Computed values

At the r2SCAN level, orthorhombic Hg2AlPSe2 in Cmc21, No. 36 shows an electron band mass of 0.12 mₑ. At the r2SCAN level, LiZn2O(BO3) in Pc shows an electron band mass of 0.43 mₑ. According to r2SCAN+D4, monoclinic LiI3 in C2, No. 5 has an electron band mass of 0.21 mₑ. According to r2SCAN+rVV10, tetragonal Cd2SbI in P41212, No. 92 has an electron band mass of 0.14 mₑ. At the r2SCAN level, trigonal Ca2PtTe2Cl4 in P-3m1, No. 164 shows an electron band mass of 0.58 mₑ. At the r2SCAN level, tetragonal Na4Cd2As2O in I4/mmm, No. 139 shows an electron band mass of 0.11 mₑ. According to r2SCAN+rVV10, monoclinic FeIn2GaTe4 in C2, No. 5 has an electron band mass of 1.86 mₑ. At the r2SCAN+U level, triclinic Li3MnBr5 in P1, No. 1 shows an electron band mass of 3.36 mₑ. According to HSE06 with spin-orbit coupling where it matters, monoclinic ordered Hf0.5Zr0.5S3 in Pm, No. 6 (carriers: electrons) has an electron band mass of 0.70 mₑ. According to r2SCAN, trigonal CaSi2H4I2 in P3m1, No. 156 has an electron band mass of 0.18 mₑ. According to r2SCAN, monoclinic CaPbBr4 in P21/c, No. 14 has an electron band mass of 0.48 mₑ. According to r2SCAN+rVV10, NaNbS2 in R3m has an electron band mass of 0.64 mₑ. According to r2SCAN, KMn2AsS in I4mm has an electron band mass of 1.37 mₑ. At the r2SCAN level, tetragonal double perovskite Cs2AgAuCl6 shows an electron band mass of 0.39 mₑ. According to r2SCAN, rhombohedral Sr2GaSbO6 in R3, No. 146 has an electron band mass of 0.41 mₑ. At the r2SCAN+D4 level, rhombohedral AgBiS2 in R-3m, No. 166 shows an electron band mass of 0.28 mₑ. At the r2SCAN+rVV10 level, orthorhombic ordered MnSe0.75S0.25 in Pmm2, No. 25 shows an electron band mass of 0.85 mₑ. At the r2SCAN level, SrP2 in P21/c shows an electron band mass of 0.56 mₑ. At the r2SCAN level, smithsonite (ZnCO3) in R-3c, No. 167 shows an electron band mass of 0.69 mₑ. At the r2SCAN level, trigonal Th2PON in P3m1, No. 156 shows an electron band mass of 1.17 mₑ. At the r2SCAN level, orthorhombic TlCuZrS3 in Cmcm, No. 63 shows an electron band mass of 0.81 mₑ. At the r2SCAN+rVV10 level, tetragonal Ba2HgTeO6 in I4/m, No. 87 shows an electron band mass of 0.37 mₑ. According to r2SCAN+rVV10, orthorhombic IrSCl in Pmmn, No. 59 has an electron band mass of 0.19 mₑ. According to HSE06 with spin-orbit coupling where it matters, hexagonal ZrCl2 in P-6m2, No. 187 has an electron band mass of 0.73 mₑ.